DFT results

- LaSrMgIn (space group F4̄3m): PET-OMat-S (machine-learned potential) isotropic shear modulus μ (Hill approximation) 17.15 GPa, aggregate Young's modulus Y (VRH) 43.64 GPa, elastic tensor component C11 41.89 GPa, elastic tensor component C12 26.88 GPa, elastic tensor component C44 29.54 GPa, ν_VRH 0.272
- Cs2SrCl4 (space group I4/mmm): PBEsol+D3(BJ) ΔHf -2.36 eV per atom
- Sn3S4Se2 (space group C2/m): r2SCAN+rVV10 (remark: doubtful: it includes the strain energy of another functional's geometry) ΔHf -0.53 eV per atom
- ZnVN2 (space group R-3m): DFT-LDA cell volume per atom 8.9 Å^3/atom
- In3SbS3 (space group Cm): DFT-LDA D(E) averaged from about 0.2 eV below to about 0.2 eV above EF 0.037 states/eV per atom
- Pt₅Au (space group P4/mmm), (001)-plane biaxial strain: -2.4%: GGA-PBEsol D(E) averaged from about 0.2 eV below to about 0.2 eV above EF 1.398 states/eV per atom, average in-plane stress (tensile positive) -6.362 GPa
- InZn₂ (space group C2/m): r²SCAN ΔHf 0.12 eV per atom
- Na₃AuO (space group Pm3̄m): HSE theoretical band gap 1.78 eV